formula & functional & remark & W-Cl bond length in the transition state (breaking bond) [Å] & length of the forming Cl-Al bond in the transition state [Å] & magnitude of the TS imaginary frequency with the slab atoms held fixed [1/cm] & net charge on the adsorbate at the saddle point (Bader partitioning) [e] & ZPE(TS) − ZPE(reactant state) [eV] \\
\hline
reaction WCl$_6$* + Al* → WCl$_5$* + AlCl* on the W(110) surface & rev-vdW-DF2 & the saddle is mainly another motion than the bond's breaking; further bonds break past the saddle & 2.28 & 6.18 & 37 & -0.52 & -0.01 \\